Computed values

According to rev-vdW-DF2, EtCpH* on Ir(100) (EtCpH: 1-ethylcyclopentadiene) has a smallest bond length between C of the adsorbate and Ir of the surface of 2.14 Å and a largest C-C bond length inside the adsorbate of 1.54 Å.